First-principles data

Formula & Symmetry & Method & Remark & Energy relative to the composition-weighted average of K$_2$ScSbTe$_4$ and K$_2$ScSbS$_4$ in their P2/m forms [meV atom⁻¹] \\
\hline
K$_2$ScSbTe$_2$S$_2$ & No. 10 & SevenNet-0+D3(BJ) (machine-learned potential) & doubtful: the cell and its end members may not have kept one structure & 81.84 \\
K$_2$ScSbTeS$_3$ & No. 6 & r²SCAN+rVV10 & doubtful: it includes the strain energy of another functional's geometry & 42.06 \\
K$_2$ScSbTe$_3$S & No. 6 & vdW-DF2 & doubtful: it includes the strain energy of another functional's geometry & 22.83 \\